Computed values

HSE06 gives a Ge dangling bond (backed by three Si) near the interface of SiO2 on relaxed Si0.75Ge0.25(001) (0.6 Å into the Si0.75Ge0.25 from interface 2) (remark: one site in one model; one charge is only metastable; this method failed its lab check on Si and SiC) a vertical transition level relative to the valence band maximum of Si0.75Ge0.25, q = +1 → 0 of 0.04 eV, an E_relax after vertical transition (+1 → 0) of 0.27 eV and an offset ΔQ of the potential energy minima in the configuration coordinate diagram, +1/0 of 3.1 amu^½ Å.